Simulation summary

| formula | symmetry | theory | frequency of the highest phonon mode [cm-1] | highest LO phonon frequency at Γ [cm-1] | centroid of the phonon DOS [cm-1] | Debye temperature from the mean lattice vibrational frequency [K] | largest phonon band gap [cm-1] | vibrational zero-point energy [meV per atom] |
|---|---|---|---|---|---|---|---|---|
| rhombohedral Ag3TiF7 | R3m | DFT (r2SCAN) | 580 | 580 | 236 | 453 | 44 | 43.9 |